We ran scalar-relativistic r2SCAN on a two-atom system of uncharged He and Ti in free space (pair potential normalized to the Coulomb repulsion of the bare nuclei, lowest electronic state obtained) (remark: not checked against measurements) and found that its Coulomb screening factor for atoms 0.25 Å apart is 0.283, its Coulomb screening factor for atoms 0.3 Å apart is 0.230, its Coulomb screening factor for atoms 0.35 Å apart is 0.186 and its Coulomb screening factor for atoms 0.4 Å apart is 0.151.

We ran rev-vdW-DF2 on the reaction Ti(CH3C(CH3)O)* → Ti* + CH3C(CH3)O* on Si-terminated C49-TiSi2(021) (axes a < c < b) (remark: the saddle has no imaginary mode on a rigid slab) and found that its Ti-O separation at the saddle point for the dissociating bond is 3.27 Å, its q_Bader(ads) at the TS is -0.30 e and its zero-point energy correction to the forward activation energy is -0.01 eV.

We ran DFT-HSE06 on H-decorated O vacancy near the interface of amorphous Al₂O₃ on amorphous InGaZn₄O₇ (at a depth of 0.1 Å in amorphous Al₂O₃ from interface 1) (remark: one site in one model; a nearby site is lower; a lower state of another sort isn't counted; a lower structure may be missing; the passivant doesn't stay bonded at the defect; includes a wider rearrangement of the stack; its depth differs with its charge; not checked against measurements) and found that its energy required to remove the H atom to a free neutral atom at fixed defect charge +2 is 0.62 eV.

We ran r2SCAN with half a core hole on a random O atom in In-Ga-Zn oxide (amorphous, 1:3:6 metal atomic ratio) (defectless) (remark: such values missed their lab check; a learned potential made the glass) and found that its average oxygen K-edge X-ray absorption threshold of 32 sites, taken where the cross section reaches 0.25 Mb with 1 eV broadening and calibration against the measured peak of ZnO is 532.26 eV, its lowest site-resolved O K-edge NEXAFS onset (32 sites, threshold of 0.25 Mb, spectra broadened by 1 eV and calibrated to the experimental peak of ZnO) is 531.31 eV, its O K-edge onset (σ = 0.25 Mb, 1 eV broadening, calibrated to expt. ZnO peak, max. of 32 sites) is 533.34 eV, its SD (1σ) of the O K-edge XANES onset energy over 32 sites is 0.50 eV, its site-averaged oxygen K-edge X-ray absorption onset for the 4 atoms bound to 2 gallium and 1 zinc (taken at 0.25 Mb after 1 eV broadening and calibration to the experimental peak of ZnO) is 532.54 eV and its site-averaged oxygen K-edge X-ray absorption onset for the 3 atoms bound to 1 gallium and 2 zinc (taken at 0.25 Mb after 1 eV broadening and calibration to the experimental peak of ZnO) is 532.26 eV.